{"compound": "Fe4InTi6Zn", "space_group": "I4/mmm", "method": "DFT-PBEsol", "electronic density of states near the Fermi level (within about 0.4 eV) [states/eV per atom]": 0.724, "G_VRH [GPa]": 71.30, "Hill Young's modulus EH [GPa]": 186.3, "highest zone-center phonon frequency of the computed cell [1/cm]": 344.8, "E_mix (ref. Ti3Fe2Zn and Ti3Fe2In, both P4/mmm) [meV atom⁻¹]": 14.70, "Poisson's ratio (Hill)": 0.306}
{"compound": "Pt3TeS2Se3", "space_group": "Cm", "method": "rVV10", "electronic density of states near the Fermi level (within about 0.4 eV) [states/eV per atom]": 0.279}
{"compound": "Ti2NbNi", "space_group": "Cmmm", "method": "DFT (LDA)", "electronic density of states near the Fermi level (within about 0.4 eV) [states/eV per atom]": 1.204}
{"compound": "HgO2", "space_group": "Pa-3", "method": "PBEsol+D3(BJ)", "electronic density of states near the Fermi level (within about 0.4 eV) [states/eV per atom]": 0.294}
{"compound": "MnRh2Sc", "space_group": "P4/mmm", "method": "optB86b-vdW", "electronic density of states near the Fermi level (within about 0.4 eV) [states/eV per atom]": 0.522, "spin polarisation in the vicinity of the Fermi level [%]": 42.52, "maximum spin magnetic moment on a single atom [Bohr magnetons]": 3.614}
{"compound": "HfTa2C2", "space_group": "Immm", "method": "hybrid DFT (HSE06)", "electronic density of states near the Fermi level (within about 0.4 eV) [states/eV per atom]": 0.244, "highest zone-center phonon frequency of the computed cell [1/cm]": 734.0}
{"compound": "Y6InBiO2", "space_group": "Fm-3m", "method": "HSE12s", "electronic density of states near the Fermi level (within about 0.4 eV) [states/eV per atom]": 0.767, "G_VRH [GPa]": 23.62, "Hill Young's modulus EH [GPa]": 64.83, "highest zone-center phonon frequency of the computed cell [1/cm]": 358.4, "E_mix (ref. Y3InO and Y3BiO, both Pm-3m) [meV atom⁻¹]": 4.960, "Poisson's ratio (Hill)": 0.372}
{"compound": "Ca4YScTe6", "space_group": "C2/m", "method": "DFT (r2SCAN)", "electronic density of states near the Fermi level (within about 0.4 eV) [states/eV per atom]": 0.444}
{"compound": "blue gold (AuIn2)", "method": "rev-vdW-DF2", "electronic density of states near the Fermi level (within about 0.4 eV) [states/eV per atom]": 0.346}
{"compound": "Al3CoSc3Si2", "space_group": "P-62m", "method": "DFT-PBEsol", "electronic density of states near the Fermi level (within about 0.4 eV) [states/eV per atom]": 0.356, "G_VRH [GPa]": 89.34, "Hill Young's modulus EH [GPa]": 212.9, "single-crystal elastic constant C11 [GPa]": 217.2, "single-crystal elastic constant C12 [GPa]": 56.26, "single-crystal elastic constant C13 [GPa]": 70.47}
{"compound": "LaMgY", "space_group": "I4mm", "method": "DFT (r2SCAN)", "electronic density of states near the Fermi level (within about 0.4 eV) [states/eV per atom]": 1.151, "highest zone-center phonon frequency of the computed cell [1/cm]": 220.1, "E_mix (ref. MgLa2 and MgY2, both P4/mmm) [meV atom⁻¹]": 1.402}
{"compound": "Pt10SiGe", "space_group": "P-1", "method": "r²SCAN+rVV10", "electronic density of states near the Fermi level (within about 0.4 eV) [states/eV per atom]": 0.760}
{"compound": "Al8Sr3Y", "space_group": "P3m1", "system": "at the lattice parameters of Ca3YAl8", "method": "r²SCAN+SOC", "electronic density of states near the Fermi level (within about 0.4 eV) [states/eV per atom]": 0.493}
{"compound": "AlPd3", "space_group": "P4/mbm", "method": "WC", "electronic density of states near the Fermi level (within about 0.4 eV) [states/eV per atom]": 0.603}
{"compound": "MoTa3", "space_group": "P4/mmm", "method": "LDA+SOC", "electronic density of states near the Fermi level (within about 0.4 eV) [states/eV per atom]": 1.127}
{"compound": "HfZr2VN2", "space_group": "Amm2", "method": "DFT (r2SCAN)", "electronic density of states near the Fermi level (within about 0.4 eV) [states/eV per atom]": 0.541, "highest zone-center phonon frequency of the computed cell [1/cm]": 551.3}